First-principles data

CaTaO₃ in Pm-3m | MACE-MPA-0 (machine-learned potential) | longitudinal speed of sound in a polycrystal 6.258 km/s | transverse speed of sound in a polycrystal 2.873 km/s | elastic Debye temperature 409.9 K